DFT results

When the 11 O atoms (those within 4 Å of the defect) at an O vacancy (charge +2; the missing O was bonded to 1 In and 2 Ga; nearest metals Ga at 2.2 Å, In at 2.5 Å, Ga at 2.7 Å, Ga at 3.2 Å and In at 3.7 Å) in amorphous InGaZnO4 (cooled at 3 K/ps) is calculated with r2SCAN (remark: not checked against measurements; a learned potential made the glass; includes a lasting rearrangement of the glass; without the cell's charged background, about 0.2 eV higher per unit of positive charge), the mean initial-state O 1s binding-energy shift (relative to the same atoms without the defect) is 0.23 eV.
We ran r2SCAN on the 14 non-hydroxyl O atoms (those within 4 Å of the defect) at interstitial H (charge +1; as a hydroxyl; nearest metals Zn at 2.4 Å, In at 2.6 Å, Ga at 2.6 Å, In at 2.8 Å and In at 3.1 Å) in amorphous oxide with a metal composition of In:Ga:Zn = 5:1:3 (remark: not checked against measurements; a learned potential made the glass; without the cell's charged background, about 0.2 eV higher per unit of positive charge) and found that its mean initial-state O 1s binding-energy shift (relative to the same atoms without the defect) is 0.13 eV.
We ran r2SCAN on the 13 O atoms (those within 4 Å of the defect) at an O vacancy holding one H (charge -1; as H on metal; the missing O was bonded to 1 In, 1 Ga and 2 Zn; nearest metals Zn at 1.9 Å, Zn at 1.9 Å, In at 2.5 Å, Ga at 2.9 Å and In at 3.4 Å) in amorphous In-Ga-Zn oxide (In:Ga:Zn = 1:1:2) (remark: not checked against measurements; a learned potential made the glass; it may ionize in a larger cell; metals trap two of the electrons, and in HSE06 such forms are almost never as stable as charge +1; includes a lasting rearrangement of the glass; without the cell's charged background, about 0.2 eV higher per unit of positive charge) and found that its mean initial-state O 1s binding-energy shift (relative to the same atoms without the defect) is 0.11 eV.
We ran r2SCAN on the 11 non-hydroxyl O atoms (those within 4 Å of the defect) at interstitial H (charge +1; as a hydroxyl; nearest metals Zn at 2.4 Å, Zn at 2.6 Å, Zn at 2.6 Å, In at 2.7 Å and In at 2.8 Å) in indium zinc oxide (amorphous, 1 In per 2 Zn) (remark: not checked against measurements; a learned potential made the glass; without the cell's charged background, about 0.2 eV higher per unit of positive charge) and found that its mean initial-state O 1s binding-energy shift (relative to the same atoms without the defect) is 0.11 eV.
We ran PBEsol on HSE06 geometries on the model's 17 O atoms bonded to one Ga and one Si in the amorphous SiO2 in a stack of SiO2 on the polar planes of Al0.25Ga0.75N (remark: atoms' shifts narrowly missed their lab check; one small model of the interface) and found that its mean initial-state O 1s binding-energy shift (relative to the mean line inside the amorphous SiO2) is -0.40 eV, its lowest initial-state O 1s binding-energy shift (relative to the mean line inside the amorphous SiO2) is -0.90 eV and its highest initial-state O 1s binding-energy shift (relative to the mean line inside the amorphous SiO2) is 0.05 eV.
We ran PBEsol on HSE06 geometries on the model's 3 O atoms bonded to two In and one Al in the amorphous In3GaZn2O8 in a stack of amorphous Al2O3 on amorphous In3GaZn2O8 (remark: atoms' shifts narrowly missed their lab check; one small model of the interface) and found that its mean initial-state O 1s binding-energy shift (relative to the mean line inside the amorphous In3GaZn2O8) is -0.68 eV, its lowest initial-state O 1s binding-energy shift (relative to the mean line inside the amorphous In3GaZn2O8) is -0.88 eV and its highest initial-state O 1s binding-energy shift (relative to the mean line inside the amorphous In3GaZn2O8) is -0.43 eV.
We ran r2SCAN on the 12 O atoms (those within 4 Å of the defect) at interstitial H (charge -1; as H on metal; nearest metals Zn at 1.6 Å, Zn at 1.9 Å, Zn at 2.6 Å, Zn at 2.8 Å and Zn at 2.9 Å) in amorphous oxide with a metal composition of In:Ga:Zn = 1:1:4 (remark: not checked against measurements; a learned potential made the glass; usually not the lowest form at this charge; includes a lasting rearrangement of the glass; without the cell's charged background, about 0.2 eV higher per unit of positive charge) and found that its mean initial-state O 1s binding-energy shift (relative to the same atoms without the defect) is -0.03 eV.
When the 12 O atoms (those within 4 Å of the defect) at an O vacancy holding one H (charge +1; as H on metal; the missing O was bonded to 1 In and 2 Ga; nearest metals Ga at 1.7 Å, Ga at 1.9 Å, In at 2.2 Å, Ga at 3.4 Å and In at 3.4 Å) in amorphous oxide with a metal composition of In:Ga:Zn = 1:4:1 is calculated with r2SCAN (remark: not checked against measurements; a learned potential made the glass; without the cell's charged background, about 0.2 eV higher per unit of positive charge), the mean initial-state O 1s binding-energy shift (relative to the same atoms without the defect) is 0.22 eV.
We ran r2SCAN on the 12 O atoms (those within 4 Å of the defect) at an O vacancy holding one H (charge +1; as H on metal; the missing O was bonded to 4 In; nearest metals In at 2.2 Å, In at 2.2 Å, In at 2.5 Å, In at 3.1 Å and Zn at 3.4 Å) in amorphous oxide with a metal composition of In:Ga:Zn = 10:1:1 (remark: not checked against measurements; a learned potential made the glass; without the cell's charged background, about 0.2 eV higher per unit of positive charge) and found that its mean initial-state O 1s binding-energy shift (relative to the same atoms without the defect) is 0.11 eV.
When the 11 O atoms (those within 4 Å of the defect) at an O vacancy (charge +2; the missing O was bonded to 4 In; nearest metals In at 2.1 Å, In at 2.5 Å, In at 2.6 Å, In at 2.7 Å and Zn at 3.6 Å) in amorphous In-Ga-Zn oxide (In:Ga:Zn = 2:1:1) is calculated with r2SCAN (remark: not checked against measurements; a learned potential made the glass; without the cell's charged background, about 0.2 eV higher per unit of positive charge), the mean initial-state O 1s binding-energy shift (relative to the same atoms without the defect) is 0.30 eV.
We ran r2SCAN on the 12 O atoms (those within 4 Å of the defect) at an O vacancy (charge +2; the missing O was bonded to 1 In and 2 Zn; nearest metals Zn at 2.2 Å, Zn at 2.3 Å, In at 2.4 Å, Zn at 3.1 Å and In at 3.1 Å) in amorphous In-Ga-Zn oxide (In:Ga:Zn = 2:1:3) (remark: not checked against measurements; a learned potential made the glass; without the cell's charged background, about 0.2 eV higher per unit of positive charge) and found that its mean initial-state O 1s binding-energy shift (relative to the same atoms without the defect) is 0.23 eV.
We ran r2SCAN on the 10 O atoms (those within 4 Å of the defect) at an O vacancy holding one H (charge +1; as H on metal; the missing O was bonded to 2 Ga and 2 Zn; nearest metals Ga at 1.8 Å, Ga at 2.3 Å, Zn at 2.3 Å, Zn at 2.5 Å and Zn at 3.2 Å) in amorphous In-Ga-Zn oxide (In:Ga:Zn = 1:3:6) (remark: not checked against measurements; a learned potential made the glass; without the cell's charged background, about 0.2 eV higher per unit of positive charge) and found that its mean initial-state O 1s binding-energy shift (relative to the same atoms without the defect) is 0.03 eV.
We ran r2SCAN on the 9 non-hydroxyl O atoms (those within 4 Å of the defect) at interstitial H (charge -1; as a hydroxyl; nearest metals Zn at 2.4 Å, Zn at 2.4 Å, Zn at 2.6 Å, In at 2.6 Å and In at 2.7 Å) in amorphous oxide with a metal composition of In:Ga:Zn = 3:1:2 (remark: not checked against measurements; a learned potential made the glass; it may ionize in a larger cell; metals trap two of the electrons, and in HSE06 such forms are almost never as stable as charge +1; without the cell's charged background, about 0.2 eV higher per unit of positive charge) and found that its mean initial-state O 1s binding-energy shift (relative to the same atoms without the defect) is 0.00 eV.
We ran r2SCAN on the 12 O atoms (those within 4 Å of the defect) at interstitial H (charge -1; as H on metal; nearest metals In at 1.9 Å, Ga at 2.0 Å, Ga at 2.1 Å, Ga at 2.8 Å and Zn at 3.4 Å) in amorphous oxide with a metal composition of In:Ga:Zn = 4:2:3 (remark: not checked against measurements; a learned potential made the glass; usually not the lowest form at this charge; without the cell's charged background, about 0.2 eV higher per unit of positive charge) and found that its mean initial-state O 1s binding-energy shift (relative to the same atoms without the defect) is -0.13 eV.
When the model's 7 O atoms bonded to one Ga, one In and one Zn in the amorphous InGaZn4O7 in a stack of a-HfO2/a-InGaZn4O7 stack is calculated with PBEsol on HSE06 geometries (remark: atoms' shifts narrowly missed their lab check; one small model of the interface), the mean initial-state O 1s binding-energy shift (relative to the mean line inside the amorphous InGaZn4O7) is -0.26 eV, the lowest initial-state O 1s binding-energy shift (relative to the mean line inside the amorphous InGaZn4O7) is -0.52 eV and the highest initial-state O 1s binding-energy shift (relative to the mean line inside the amorphous InGaZn4O7) is -0.02 eV.
When the model's 4 O atoms bonded to two Hf and one Ga in the amorphous HfO2 in a stack of amorphous HfO2 on amorphous InGaZnO4 is calculated with PBEsol on HSE06 geometries (remark: atoms' shifts narrowly missed their lab check; one small model of the interface; the band offset between the layers probably has the wrong sign), the mean initial-state O 1s binding-energy shift (relative to the mean line inside the amorphous InGaZnO4) is -0.43 eV, the lowest initial-state O 1s binding-energy shift (relative to the mean line inside the amorphous InGaZnO4) is -0.70 eV and the highest initial-state O 1s binding-energy shift (relative to the mean line inside the amorphous InGaZnO4) is 0.00 eV.
We ran r2SCAN on the 13 O atoms (those within 4 Å of the defect) at an O vacancy (charge 0; the missing O was bonded to 3 In; nearest metals In at 1.8 Å, In at 1.9 Å, In at 2.3 Å, Zn at 3.1 Å and Zn at 3.2 Å) in amorphous In-Zn oxide (In:Zn = 1:5) (remark: not checked against measurements; a learned potential made the glass) and found that its mean initial-state O 1s binding-energy shift (relative to the same atoms without the defect) is 0.02 eV.
When the 13 non-hydroxyl O atoms (those within 4 Å of the defect) at interstitial H (charge -1; as a hydroxyl; nearest metals Ga at 2.4 Å, In at 2.5 Å, Ga at 2.8 Å, Ga at 2.9 Å and In at 3.0 Å) in amorphous oxide with a metal composition of In:Ga:Zn = 1:2:1 is calculated with r2SCAN (remark: not checked against measurements; a learned potential made the glass; it may ionize in a larger cell; metals trap two of the electrons, and in HSE06 such forms are almost never as stable as charge +1; includes a lasting rearrangement of the glass; without the cell's charged background, about 0.2 eV higher per unit of positive charge), the mean initial-state O 1s binding-energy shift (relative to the same atoms without the defect) is -0.01 eV.
We ran r2SCAN on the 11 non-hydroxyl O atoms (those within 4 Å of the defect) at interstitial H (charge +1; as a hydroxyl; nearest metals Ga at 2.4 Å, Ga at 2.5 Å, Ga at 2.5 Å, Ga at 2.7 Å and Ga at 2.8 Å) in amorphous Ga2O3 (remark: not checked against measurements; a learned potential made the glass; without the cell's charged background, about 0.2 eV higher per unit of positive charge) and found that its mean initial-state O 1s binding-energy shift (relative to the same atoms without the defect) is 0.07 eV.
We ran r2SCAN on the 98 O atoms in amorphous oxide with a metal composition of In:Ga:Zn = 3:1:1 (defect-free, quenched sample 1) (remark: not checked against measurements; a learned potential made the glass) and found that its mean initial-state O 1s binding-energy shift (of the 9 bonded to 2 In and 1 Ga, relative to the mean of all) is -0.15 eV, its mean initial-state O 1s binding-energy shift (of the 4 bonded to 2 In and 2 Ga, relative to the mean of all) is 0.23 eV, its mean initial-state O 1s binding-energy shift (of the 10 bonded to 2 In, 1 Ga and 1 Zn, relative to the mean of all) is 0.09 eV, its mean initial-state O 1s binding-energy shift (of the 7 bonded to 2 In and 1 Zn, relative to the mean of all) is -0.26 eV, its mean initial-state O 1s binding-energy shift (of the 3 bonded to 2 In and 2 Zn, relative to the mean of all) is 0.16 eV and its mean initial-state O 1s binding-energy shift (of the 10 bonded to 3 In, relative to the mean of all) is -0.21 eV.
When the model's 2 O atoms bonded to one Al and one H in the amorphous Al2O3 in a stack of amorphous Al2O3/monolayer WSe2 stack is calculated with PBEsol on HSE06+D3(BJ) geometries (remark: atoms' shifts narrowly missed their lab check; one small model of the interface), the mean initial-state O 1s binding-energy shift (relative to the mean line inside the amorphous Al2O3) is -0.29 eV, the lowest initial-state O 1s binding-energy shift (relative to the mean line inside the amorphous Al2O3) is -0.37 eV and the highest initial-state O 1s binding-energy shift (relative to the mean line inside the amorphous Al2O3) is -0.20 eV.
When the 11 O atoms (those within 4 Å of the defect) at interstitial H (charge -1; as H on metal; nearest metals Zn at 1.7 Å, Zn at 1.8 Å, Zn at 2.6 Å, Zn at 3.3 Å and Zn at 3.3 Å) in amorphous Ga-Zn oxide (Ga:Zn = 1:5) is calculated with r2SCAN (remark: not checked against measurements; a learned potential made the glass; usually not the lowest form at this charge; without the cell's charged background, about 0.2 eV higher per unit of positive charge), the mean initial-state O 1s binding-energy shift (relative to the same atoms without the defect) is -0.06 eV.
We ran PBEsol on r²SCAN geometries on the model's 49 O atoms bonded to three Hf in the monoclinic HfO2(001) in a stack of monoclinic HfO2(001) between Ti3AlC(001) electrodes (remark: atoms' shifts narrowly missed their lab check; one small model of the interface; the stack's own moments are left out; the shift's zero is unsure by a few tenths of an eV) and found that its mean initial-state O 1s binding-energy shift (relative to the mean line 3 to 5.5 Å from the metal in the monoclinic HfO2(001)) is -0.22 eV, its lowest initial-state O 1s binding-energy shift (relative to the mean line 3 to 5.5 Å from the metal in the monoclinic HfO2(001)) is -0.39 eV and its highest initial-state O 1s binding-energy shift (relative to the mean line 3 to 5.5 Å from the metal in the monoclinic HfO2(001)) is 0.00 eV.
When the model's 4 O atoms bonded to two Hf in the amorphous HfO2 in a stack of Al-doped HfO2/SiO2 on Si(001) is calculated with PBEsol on HSE06 geometries (remark: atoms' shifts narrowly missed their lab check; one small model of the interface; includes this model's interface dipole), the mean initial-state O 1s binding-energy shift (relative to the mean line inside the amorphous SiO2 on the channel's upper face) is -0.05 eV, the lowest initial-state O 1s binding-energy shift (relative to the mean line inside the amorphous SiO2 on the channel's upper face) is -0.12 eV and the highest initial-state O 1s binding-energy shift (relative to the mean line inside the amorphous SiO2 on the channel's upper face) is 0.01 eV.
We ran r2SCAN on the 12 non-hydroxyl O atoms (those within 4 Å of the defect) at interstitial H (charge -1; as a hydroxyl; nearest metals In at 2.4 Å, Zn at 2.5 Å, Zn at 2.6 Å, Zn at 2.8 Å and Zn at 2.9 Å) in indium zinc oxide (amorphous, 1 In per 3 Zn) (remark: not checked against measurements; a learned potential made the glass; it may ionize in a larger cell; metals trap two of the electrons, and in HSE06 such forms are almost never as stable as charge +1; includes a lasting rearrangement of the glass; without the cell's charged background, about 0.2 eV higher per unit of positive charge) and found that its mean initial-state O 1s binding-energy shift (relative to the same atoms without the defect) is -0.02 eV.
We ran PBEsol on HSE06 geometries on the model's 17 O atoms bonded to four Hf in the amorphous HfO2 in a stack of amorphous HfO2 on amorphous Al2O3 (remark: atoms' shifts narrowly missed their lab check; one small model of the interface) and found that its mean initial-state O 1s binding-energy shift (relative to the mean line inside the amorphous HfO2) is 0.22 eV, its lowest initial-state O 1s binding-energy shift (relative to the mean line inside the amorphous HfO2) is -0.46 eV and its highest initial-state O 1s binding-energy shift (relative to the mean line inside the amorphous HfO2) is 0.62 eV.
We ran r2SCAN on the 12 O atoms (those within 4 Å of the defect) at an O vacancy (charge +2; the missing O was bonded to 1 In and 3 Zn; nearest metals Zn at 1.8 Å, Zn at 2.4 Å, Zn at 2.5 Å, Zn at 2.9 Å and In at 3.2 Å) in amorphous In-Ga-Zn oxide (In:Ga:Zn = 5:1:6) (remark: not checked against measurements; a learned potential made the glass; without the cell's charged background, about 0.2 eV higher per unit of positive charge) and found that its mean initial-state O 1s binding-energy shift (relative to the same atoms without the defect) is -0.05 eV.
When the 12 non-hydroxyl O atoms (those within 4 Å of the defect) at interstitial H (charge -1; as a hydroxyl; nearest metals Ga at 2.5 Å, In at 2.5 Å, Ga at 2.6 Å, Ga at 3.0 Å and Ga at 3.0 Å) in amorphous oxide with a metal composition of In:Ga:Zn = 2:3:1 is calculated with r2SCAN (remark: not checked against measurements; a learned potential made the glass; it may ionize in a larger cell; metals trap two of the electrons, and in HSE06 such forms are almost never as stable as charge +1; without the cell's charged background, about 0.2 eV higher per unit of positive charge), the mean initial-state O 1s binding-energy shift (relative to the same atoms without the defect) is -0.10 eV.
When the model's 7 O atoms bonded to two Hf and one Ru in the amorphous HfO2 in a stack of amorphous HfO2 MIM capacitor with Ru(0001) electrodes is calculated with PBEsol on r²SCAN geometries (remark: atoms' shifts narrowly missed their lab check; one small model of the interface; the stack has a lower, rebuilt form; the shift's zero is unsure by a few tenths of an eV), the mean initial-state O 1s binding-energy shift (relative to the mean line 3 to 5.5 Å from the metal in the amorphous HfO2) is 0.43 eV, the lowest initial-state O 1s binding-energy shift (relative to the mean line 3 to 5.5 Å from the metal in the amorphous HfO2) is 0.25 eV and the highest initial-state O 1s binding-energy shift (relative to the mean line 3 to 5.5 Å from the metal in the amorphous HfO2) is 0.98 eV.
We ran r2SCAN on the 9 non-hydroxyl O atoms (those within 4 Å of the defect) at interstitial H (charge -1; as a hydroxyl; nearest metals In at 2.6 Å, In at 2.7 Å, In at 2.7 Å, In at 3.2 Å and In at 3.2 Å) in In2O3 in the amorphous phase (remark: not checked against measurements; a learned potential made the glass; it may ionize in a larger cell; metals trap two of the electrons, and in HSE06 such forms are almost never as stable as charge +1; includes a lasting rearrangement of the glass; without the cell's charged background, about 0.2 eV higher per unit of positive charge) and found that its mean initial-state O 1s binding-energy shift (relative to the same atoms without the defect) is 0.24 eV.
When the 12 non-hydroxyl O atoms (those within 4 Å of the defect) at interstitial H (charge +1; as a hydroxyl; nearest metals Zn at 2.4 Å, In at 2.7 Å, In at 2.7 Å, Zn at 2.8 Å and In at 2.9 Å) in indium zinc oxide (amorphous, 2 In per 1 Zn) is calculated with r2SCAN (remark: not checked against measurements; a learned potential made the glass; includes a lasting rearrangement of the glass; without the cell's charged background, about 0.2 eV higher per unit of positive charge), the mean initial-state O 1s binding-energy shift (relative to the same atoms without the defect) is 0.00 eV.
When the model's 2 O atoms bonded to two Hf and one Si in the amorphous SiO2 in a stack of amorphous layers of HfO2 and SiO2 between TiN(001) contacts with 1.7 × 10¹⁴ cm⁻² of additional oxygen is calculated with PBEsol on r²SCAN geometries (remark: atoms' shifts narrowly missed their lab check; one small model of the interface; the shift's zero is unsure by a few tenths of an eV; includes this model's interface dipole), the mean initial-state O 1s binding-energy shift (relative to the mean line 3 to 5.5 Å from the metal in the amorphous HfO2) is 1.20 eV, the lowest initial-state O 1s binding-energy shift (relative to the mean line 3 to 5.5 Å from the metal in the amorphous HfO2) is 1.08 eV and the highest initial-state O 1s binding-energy shift (relative to the mean line 3 to 5.5 Å from the metal in the amorphous HfO2) is 1.32 eV.